Simulation summary

We ran rev-vdW-DF2 on the reaction SiH3Cl* → SiH2Cl* + H* on Si-terminated HfSi(210) (axes b < c < a) (remark: it probably has a faster way to split) and found that its Si-H bond length in the transition state (breaking bond) is 2.04 angstrom, its transition-state imaginary-mode wavenumber with immobile slab atoms, sign dropped is 448 1/cm, its net Bader charge of the adsorbate at the transition state is -0.91 e and its ZPVE correction to the forward barrier height is -0.08 eV. We ran r²SCAN with spin–orbit coupling on LaZnGa (P6_3/mmc) (r2SCAN structure) and found that its areal ballistic conductance for transport normal to the (0001) plane is 0.184 ×10¹⁵ S/m², its areal ballistic conductance for transport normal to the (10-10) plane is 0.241 ×10¹⁵ S/m², its areal ballistic conductance for transport normal to the (11-20) plane is 0.249 ×10¹⁵ S/m² and its areal ballistic conductance for transport normal to the (10-11) plane is 0.248 ×10¹⁵ S/m².